With r2SCAN+rVV10, we obtain for MgIn2GeN4 (space group Pmn21) a density of 5.89 g/cm³, an energy above competing phases of 12 meV/atom and a cohesive energy of 4.25 eV/atom.

Calculations on tetragonal mercury oxide (space group #139) with DFT (r2SCAN) yield a density of 12.54 g/cm³, an energy above competing phases of 163 meV/atom, a cohesive energy of 1.89 eV/atom and a states at Fermi level of 0.22 per eV per atom. In experiments on HgO (Pnma), the cohesive energy is 401.32 kJ/mol (298 K). In experiments on HgO (montroydite, orthorhombic, Pnma), the density is 11.22 g/cm³.

With DFT (PBEsol), we obtain for Sr2NiSi (space group R3m) a density of 3.70 g/cm³, an energy above competing phases of 27 meV/atom and a states at Fermi level of 0.94 per eV per atom.

With DFT (r2SCAN), we obtain for monoclinic Bi4Al7CrO18 (space group #3) a density of 6.25 g/cm³, an energy above competing phases of 0 meV/atom and a cohesive energy of 5.55 eV/atom.

Calculations on Y2ZnAl3 (space group Fmmm) with DFT (r2SCAN) yield a density of 4.31 g/cm³, an energy above competing phases of 14 meV/atom, a cohesive energy of 3.96 eV/atom and a states at Fermi level of 0.44 per eV per atom.

Calculations on double perovskite Ca2MnReO6 with r2SCAN+U yield a density of 5.83 g/cm³, an energy above competing phases of -22 meV/atom and a states at Fermi level of 0.06 per eV per atom.

Calculations on cubic Pd5Se8 (space group #216) with r2SCAN+rVV10 yield a density of 6.84 g/cm³, an energy above competing phases of 49 meV/atom, a cohesive energy of 3.66 eV/atom and a states at Fermi level of 0.33 per eV per atom.

Calculations on MnP-type WP (space group Pnma) with DFT (r2SCAN) yield a density of 12.27 g/cm³, an energy above competing phases of 34 meV/atom, a cohesive energy of 6.07 eV/atom and a states at Fermi level of 0.37 per eV per atom. Experiment gives it a density of 12.06 g/cm³ (MnP type, direct density measurement).

With r2SCAN+rVV10, we obtain for orthorhombic Ga3PSe3 (space group #31) a density of 4.86 g/cm³, an energy above competing phases of 6 meV/atom and a cohesive energy of 3.60 eV/atom.

Calculations on monoclinic SrSbBr (space group #11) with r2SCAN+rVV10 yield a density of 5.31 g/cm³, an energy above competing phases of -35 meV/atom, a cohesive energy of 3.73 eV/atom and a states at Fermi level of 0.01 per eV per atom.

With DFT (r2SCAN), we obtain for tetragonal Mn3Ga2Al2 (space group #139) a density of 5.95 g/cm³, an energy above competing phases of 65 meV/atom, a cohesive energy of 3.42 eV/atom and a states at Fermi level of 0.34 per eV per atom.

Calculations on CdI2-type nickel dioxide with r2SCAN+U+rVV10 yield a density of 5.21 g/cm³ and an energy above competing phases of 156 meV/atom.

With DFT (r2SCAN), we obtain for hexagonal Y3Ir2In3 (space group #189) a density of 9.03 g/cm³, an energy above competing phases of 47 meV/atom, a cohesive energy of 4.96 eV/atom and a states at Fermi level of 0.54 per eV per atom.

With DFT (r2SCAN), we obtain for Gd5Ru2O12 (space group C2/m) a density of 7.59 g/cm³, an energy above competing phases of -27 meV/atom and a cohesive energy of 6.44 eV/atom.

With r2SCAN+rVV10, we obtain for tetragonal TlAg2GaSe4 (space group #82) a density of 6.30 g/cm³, an energy above competing phases of 27 meV/atom and a cohesive energy of 3.18 eV/atom.

Calculations on NaCl-type scandium monosulfide with DFT (r2SCAN) yield a density of 3.62 g/cm³, an energy above competing phases of 15 meV/atom, a cohesive energy of 5.58 eV/atom and a states at Fermi level of 0.51 per eV per atom. Experiment gives it a density of 3.66 g/cm³ (x-ray).